First-principles data

intermetallic LaY5Bi6(010) slab (space group C2/m), 13.4 Å slab
functional: r²SCAN
average DOS within approximately ±0.2 eV of the Fermi level: 0.226 states/eV per atom

titanium gallium carbide Ti3GaC (space group P4/mbm), (100) slab, 11.6 Å slab
functional: r²SCAN
average DOS within approximately ±0.2 eV of the Fermi level: 0.784 states/eV per atom

indium bismuth sulfide InBiS2, slab cut parallel to the (100) plane, slab thickness of about 12 Å, indexed in the ordered cell, S atoms nearest the surface replaced with O
functional: HISS+SOC
average DOS within approximately ±0.2 eV of the Fermi level: 0.172 states/eV per atom

niobium carbide Nb2C (space group P-3m1), (10-10) slab, 5.4 Å slab
functional: GGA-PBEsol
average DOS within approximately ±0.2 eV of the Fermi level: 1.043 states/eV per atom

intermetallic MgAu5Cu4(101) slab (space group P4/mmm), 12.4 Å slab
functional: MS-PBEl
average DOS within approximately ±0.2 eV of the Fermi level: 0.326 states/eV per atom

MgW4Ir5 (space group P4/mmm), (110) surface, 7.9 Å film
functional: HSE
average DOS within approximately ±0.2 eV of the Fermi level: 0.636 states/eV per atom

intermetallic SrPdAl3(100) slab (space group I4mm), 8.7 Å slab
functional: optB88-vdW
remark: doubtful
average DOS within approximately ±0.2 eV of the Fermi level: 0.488 states/eV per atom

palladium indium antimonide Pd2InSb (space group P21/c), (001) slab, 15.4 Å slab
functional: r²SCAN
average DOS within approximately ±0.2 eV of the Fermi level: 0.363 states/eV per atom

Pd2SnSe3 (space group P-3m1), (0001) surface, 5.0 Å film
functional: r²SCAN
average DOS within approximately ±0.2 eV of the Fermi level: 0.688 states/eV per atom

L12 TiAl3(111) slab (space group Pm-3m), 6.8 Å slab
functional: BLYP
average DOS within approximately ±0.2 eV of the Fermi level: 0.573 states/eV per atom

tantalum tungsten nitride TaWN2 (space group Cmc21), (010) slab, 8.7 Å slab
functional: r²SCAN
average DOS within approximately ±0.2 eV of the Fermi level: 0.316 states/eV per atom

intermetallic Ca5Zn4Ga(110) slab (space group P4/mmm), 10.2 Å slab
functional: r²SCAN
average DOS within approximately ±0.2 eV of the Fermi level: 0.646 states/eV per atom

molybdenum ruthenium silicide MoRu3Si2 (space group P4/mmm), (101) slab, 11.0 Å slab
functional: MS1
average DOS within approximately ±0.2 eV of the Fermi level: 0.570 states/eV per atom

Ta2Nb2Ru (space group I4/mmm), (001) surface, 16.3 Å film
functional: HISS
average DOS within approximately ±0.2 eV of the Fermi level: 0.773 states/eV per atom

intermetallic Co4NiIn5(110) slab (space group P4/mmm), 4.4 Å slab
functional: r²SCAN
average DOS within approximately ±0.2 eV of the Fermi level: 0.532 states/eV per atom
degree of spin polarisation around EF: -32.70 %
maximum site-projected spin moment: 1.897 μ_B

intermetallic VIrCoAl(110) slab (space group F-43m), 6.2 Å slab
functional: GGA-PBEsol
average DOS within approximately ±0.2 eV of the Fermi level: 0.884 states/eV per atom
degree of spin polarisation around EF: 3.84 %
maximum site-projected spin moment: 0.625 μ_B

SrMgIrO6 (space group P312), (11-20) surface, 7.8 Å film
functional: HSE
average DOS within approximately ±0.2 eV of the Fermi level: 0.170 states/eV per atom

intermetallic Co4NiAl5(110) slab (space group P4/mmm), 6.0 Å slab
functional: LDA
average DOS within approximately ±0.2 eV of the Fermi level: 0.727 states/eV per atom

intermetallic Ti2Au(001) slab (space group I4/mmm), 22.3 Å slab
functional: HSE
average DOS within approximately ±0.2 eV of the Fermi level: 0.764 states/eV per atom

ordered MnP0.5As0.5(100) slab (space group Pmn21), 9.7 Å slab
functional: r²SCAN
average DOS within approximately ±0.2 eV of the Fermi level: 0.514 states/eV per atom
degree of spin polarisation around EF: -20.81 %
maximum site-projected spin moment: 3.296 μ_B

intermetallic ScRhAu2(100) slab (space group I-4m2), 8.1 Å slab
functional: SG4
average DOS within approximately ±0.2 eV of the Fermi level: 0.446 states/eV per atom

vanadium molybdenum chromium nitride VMo2CrN4 (space group P3m1), (11-20) slab, 4.2 Å slab
functional: HSE
average DOS within approximately ±0.2 eV of the Fermi level: 0.340 states/eV per atom

gold gallium germanide Au5Ga2Ge2 (space group C2/m), (110) slab, 10.5 Å slab
functional: HSE
average DOS within approximately ±0.2 eV of the Fermi level: 0.266 states/eV per atom

intermetallic Ti2NiZn5(100) slab (space group I4/mmm), 9.6 Å slab
functional: r²SCAN
average DOS within approximately ±0.2 eV of the Fermi level: 0.475 states/eV per atom
degree of spin polarisation around EF: 7.63 %
maximum site-projected spin moment: 1.235 μ_B

intermetallic ScAuAg, slab cut parallel to the (100) plane, ~9 Å thick
functional: r²SCAN
average DOS within approximately ±0.2 eV of the Fermi level: 0.528 states/eV per atom

thorium osmium silicide ThOsSi3 (space group I4mm), (100) slab, 10.5 Å slab
functional: GGA-PBEsol
average DOS within approximately ±0.2 eV of the Fermi level: 0.421 states/eV per atom

intermetallic MgYSc2Zn4(10-10) slab (space group R-3m), 5.4 Å slab
functional: GGA-PBEsol
average DOS within approximately ±0.2 eV of the Fermi level: 0.870 states/eV per atom

LiCu2Si (space group Fm-3m), (110) surface, 4.0 Å film
functional: optB88-vdW
remark: doubtful
average DOS within approximately ±0.2 eV of the Fermi level: 0.273 states/eV per atom

copper silicide Cu8Si (space group I4/mmm)
functional: GGA-PBEsol
average DOS within approximately ±0.2 eV of the Fermi level: 0.291 states/eV per atom
Voigt–Reuss–Hill shear modulus: 53.09 GPa
polycrystalline Young's modulus (Hill): 144.2 GPa
C11: 277.2 GPa
C12: 87.08 GPa
C13: 146.6 GPa

ordered Ga0.4Al0.6(10-11) slab (space group R-3m), 10.0 Å slab
functional: r2SCAN+SOC
average DOS within approximately ±0.2 eV of the Fermi level: 0.387 states/eV per atom

intermetallic Y2PdCuAl4 (space group Amm2)
functional: AM05
average DOS within approximately ±0.2 eV of the Fermi level: 0.306 states/eV per atom

intermetallic Cr3Rh7 (space group C2/m)
functional: vdW-DF-cx
remark: not the ground state
average DOS within approximately ±0.2 eV of the Fermi level: 1.039 states/eV per atom
degree of spin polarisation around EF: 25.53 %
maximum site-projected spin moment: 1.815 μ_B